compound, case, functional, remark, E_m of the substitutional Sn–Rh vacancy pair along [1̄01] [eV], E_m of the substitutional Sn–Rh vacancy pair along [12̄1] [eV]
Sn diffusion along the coincidence interface of Rh(111) with O-terminated α-quartz SiO2(0001), "matched at 13:4 surface cells, rotated by 13.9°, SiO2 strained by -1.5% and -1.5%", DFT-PBEsol, the same calculation in r2SCAN missed its lab check; an idealized interface, 2.41, 2.41